First-principles data

r2SCAN+rVV10 run on CuCrP2S6 (C2/c) (remark: the magnetic order is undecided) finished: magnetic moment = 0.00 μB per atom
r2SCAN+rVV10 run on Sr2Ag2Sn3 (Cmcm) finished: magnetic moment = 0.00 μB per atom